Simulation summary

vdW-DF2 run on HfPdAgAl (space group F-43m) finished: density of states within about 0.4 eV of the Fermi level = 0.407 states/eV per atom
DFT (PBEsol) run on Au₂Y₇Te₂ (space group Imm2) finished: density of states within about 0.4 eV of the Fermi level = 0.962 states/eV per atom
BEEF-vdW run on ordered LaPd₂As₁.₅P₀.₅ (space group P-4m2), substitutional Ag impurity at the Pd site (AgPd) (site 1 of 3), 1 in every 16 substituted finished: density of states within about 0.4 eV of the Fermi level = 0.396 states/eV per atom
DFT (PBEsol) run on Sn₂Au₃Sb₂ (space group C2/m), substitutional Pd impurity at the Au site (PdAu) (7-fold site), 1 in every 12 substituted finished: density of states within about 0.4 eV of the Fermi level = 0.419 states/eV per atom
HSE06 hybrid DFT run on PdCoO₃ (space group R-3), neutral O interstitial (Oᵢ), 40 atoms/cell (remark: doubtful: a missing or small moment may come from starting with too little spin, or none) finished: density of states within about 0.4 eV of the Fermi level = 0.448 states/eV per atom
r2SCAN+SOC run on SnHgCu₂S₂Te₂ (space group Fmm2), substitutional In impurity at the Hg site (InHg), 1 in every 4 substituted finished: density of states within about 0.4 eV of the Fermi level = 0.147 states/eV per atom
HSE06 hybrid DFT run on HfTiS2 (space group Imm2) finished: density of states within about 0.4 eV of the Fermi level = 0.100 states/eV per atom
HSE12s run on NbS (space group P-3m1), Pd substituting for Nb, 1 in 18 finished: density of states within about 0.4 eV of the Fermi level = 0.435 states/eV per atom
HSE06 hybrid DFT run on SnAg₂Ba₅ (space group Fmmm), neutral vacancy on the Sn sublattice (VSn), 32 atoms/cell finished: density of states within about 0.4 eV of the Fermi level = 0.771 states/eV per atom
OFR2 run on HfZr3Sb2As2 (space group P3m1), Ge substituting for As (next to 6 Zr), 1 in 8 finished: density of states within about 0.4 eV of the Fermi level = 0.367 states/eV per atom
DFT (PBEsol) run on Pb₄Th₅ (space group P6₃/mcm), substitutional Sb impurity at the Pb site (SbPb) (9-fold site), 1 in every 16 substituted finished: density of states within about 0.4 eV of the Fermi level = 0.865 states/eV per atom
GAM run on Ni₈IrTa₂ (space group C2/m) (remark: doubtful: the average over energy may be far from the value at the Fermi level itself, and can even change the other way) finished: density of states within about 0.4 eV of the Fermi level = 1.026 states/eV per atom